First-principles data

Compound & Symmetry & Functional & Density of electronic states g(E) within roughly 0.4 eV on either side of the Fermi level [states/eV per atom] \\
\hline
In2Au2Sn & P-3m1, trigonal & HSE12s & 0.384 \\